DFT results

Formula, Case, Functional, Remark, Energy of the transition state relative to the neutral site alone and a free H atom [eV]
a regular Si-O bond near the interface of amorphous La2O3 on amorphous SiO2, "2.7 Å into the amorphous SiO2 from interface 1, total charge 0, reaction: Si-O + a free H atom → Si• + H-O", LC-ωPBE, "one path at one site in one model; an end point may not be fully relaxed; may include a change elsewhere in the stack; more than one step, with one saddle converged; not checked against measurements", 0.36
oxygen vacancy (V_O) close to the interface between amorphous SiO2 and amorphous InGaZnO4 (model 2), "5.4 Å into the amorphous SiO2 from interface 1, total charge 0, reaction: Si-Si + a free H atom → Si• + H-Si, or a bridge of H", RPBE, one path at one site in one model; a doubtful saddle; no saddle lies above both ends; not checked against measurements, 0.38